Computed values

- indium gallium oxide (amorphous, 2 In per 1 Ga), Ga atom (bonded to 4 O; 3.11 Å from the defect) at interstitial H (charge -1; as H on metal; nearest metals Ga at 1.6 Å, In at 2.1 Å, Ga at 3.0 Å, Ga at 3.1 Å and Ga at 3.4 Å): HSE06 on r2SCAN geometries (remark: such values missed their lab check; a learned potential made the glass; usually not the lowest form at this charge) ⁷¹Ga C_Q -17.4 MHz
- Ga2O3 in the amorphous state, Ga atom (with a share of the trapped electrons; neighbours O at 1.91, 1.93 and 2.02 Å; nearest metal Ga at 2.40 Å; 1.63 Å from the defect) at an O vacancy holding one H (charge -1; as H on metal; the missing O was bonded to 3 Ga; nearest metals Ga at 1.6 Å, Ga at 1.9 Å, Ga at 2.1 Å, Ga at 3.2 Å and Ga at 3.4 Å): r2SCAN (remark: such values missed their lab check; a learned potential made the glass; metals trap two of the electrons; the sign means little, as η is near 1) ⁷¹Ga C_Q -32.1 MHz, asymmetry parameter of the nuclear quadrupole interaction 0.91
- indium gallium oxide (amorphous, 1 In per 2 Ga), Ga atom (bonded to 4 O; 2.88 Å from the defect) at interstitial H (charge -1; as H on metal; nearest metals Ga at 1.6 Å, Ga at 1.8 Å, Ga at 2.9 Å, Ga at 3.1 Å and In at 3.2 Å): HSE06 on r2SCAN geometries (remark: such values missed their lab check; a learned potential made the glass; usually not the lowest form at this charge; includes a lasting rearrangement of the glass; the sign means little, as η is near 1) ⁷¹Ga C_Q -8.1 MHz
- amorphous mixed oxide of indium, gallium and zinc in the atomic proportions 1:4:1, Ga atom (bonded to 4 O; 2.67 Å from the defect) at interstitial H (charge -1; as a hydroxyl; nearest metals Ga at 2.5 Å, Zn at 2.5 Å, Ga at 2.5 Å, Ga at 2.5 Å and Ga at 2.7 Å): r2SCAN (remark: such values missed their lab check; a learned potential made the glass; metals trap two of the electrons, and in HSE06 such forms are almost never as stable as charge +1; includes a lasting rearrangement of the glass) ⁷¹Ga C_Q 16.1 MHz, asymmetry parameter of the nuclear quadrupole interaction 0.29
- gallium zinc oxide (amorphous, 5 Ga per 1 Zn), Ga atom (bonded to 4 O; 3.32 Å from the defect) at interstitial H (charge +1; as a hydroxyl; nearest metals Ga at 2.3 Å, Ga at 2.3 Å, Ga at 2.5 Å, Ga at 3.3 Å and Ga at 3.3 Å): r2SCAN (remark: such values missed their lab check; a learned potential made the glass) ⁷¹Ga C_Q 37.0 MHz, asymmetry parameter of the nuclear quadrupole interaction 0.25
- amorphous mixed oxide of indium, gallium and zinc in the atomic proportions 2:3:1, Ga atom (bonded to 4 O; 3.77 Å from the defect) at an O vacancy (charge +2; the missing O was bonded to 2 In, 1 Ga and 1 Zn; nearest metals In at 2.0 Å, Zn at 2.0 Å, In at 2.4 Å, Ga at 2.6 Å and Ga at 3.6 Å): HSE06 on r2SCAN geometries (remark: such values missed their lab check; a learned potential made the glass) ⁷¹Ga C_Q -11.2 MHz
- indium gallium oxide (amorphous, 1 In per 5 Ga), Ga atom (bonded to 6 O; to 5 O without the defect; 3.88 Å from the defect) at interstitial H (charge -1; as H on metal; nearest metals Ga at 1.6 Å, In at 2.1 Å, Ga at 3.0 Å, Ga at 3.0 Å and Ga at 3.3 Å): LAK on r2SCAN geometries (remark: such values missed their lab check; a learned potential made the glass; usually not the lowest form at this charge; the sign means little, as η is near 1) ⁷¹Ga C_Q -4.3 MHz
- amorphous mixed oxide of indium, gallium and zinc in the atomic proportions 1:3:6, Ga atom (bonded to 4 O at 1.80 to 1.94 Å), quenched structure 6, no defects: r2SCAN (remark: such values missed their lab check; a learned potential made the glass; the sign means little, as η is near 1) ⁷¹Ga C_Q 24.4 MHz, asymmetry parameter of the nuclear quadrupole interaction 0.95
- indium gallium oxide (amorphous, 1 In per 1 Ga), Ga atom (bonded to 4 O; 3.84 Å from the defect) at an O vacancy holding one H (charge +1; as H on metal; the missing O was bonded to 2 In and 1 Ga; nearest metals Ga at 1.7 Å, In at 2.2 Å, In at 2.3 Å, In at 3.6 Å and In at 3.7 Å): r2SCAN (remark: such values missed their lab check; a learned potential made the glass; the sign means little, as η is near 1) ⁷¹Ga C_Q -17.2 MHz, asymmetry parameter of the nuclear quadrupole interaction 0.96
- amorphous Ga-Zn oxide (Ga:Zn = 2:1), Ga atom (bonded to 4 O; 3.49 Å from the defect) at an O vacancy (charge +2; the missing O was bonded to 2 Ga and 1 Zn; nearest metals Ga at 1.9 Å, Ga at 2.2 Å, Zn at 2.5 Å, Ga at 3.4 Å and Ga at 3.5 Å): r2SCAN (remark: such values missed their lab check; a learned potential made the glass) ⁷¹Ga C_Q -11.7 MHz, asymmetry parameter of the nuclear quadrupole interaction 0.22
- gallium zinc oxide (amorphous, 1 Ga per 1 Zn), Ga atom (bonded to 4 O at 1.83 to 1.88 Å) (the higher in coupling of 2 such), quenched structure 8, no defects: r2SCAN (remark: such values missed their lab check; a learned potential made the glass) ⁷¹Ga C_Q 13.3 MHz, asymmetry parameter of the nuclear quadrupole interaction 0.87
- amorphous mixed oxide of indium, gallium and zinc in the atomic proportions 1:2:1, Ga atom (bonded to 5 O; 3.50 Å from the defect) at interstitial H (charge -1; as a hydroxyl; nearest metals Ga at 2.4 Å, Ga at 2.5 Å, In at 3.1 Å, Ga at 3.3 Å and Ga at 3.3 Å): r2SCAN (remark: such values missed their lab check; a learned potential made the glass; metals trap two of the electrons, and in HSE06 such forms are almost never as stable as charge +1; includes a lasting rearrangement of the glass) ⁷¹Ga C_Q -8.7 MHz, asymmetry parameter of the nuclear quadrupole interaction 0.59
- amorphous mixed oxide of indium, gallium and zinc in the atomic proportions 3:2:1, Ga atom (bonded to 4 O; 3.42 Å from the defect) at an O vacancy (charge +2; the missing O was bonded to 1 Ga and 3 Zn; nearest metals Zn at 2.4 Å, Zn at 2.5 Å, Zn at 2.6 Å, Ga at 2.7 Å and In at 3.1 Å): HSE06 on r2SCAN geometries (remark: such values missed their lab check; a learned potential made the glass) ⁷¹Ga C_Q 21.7 MHz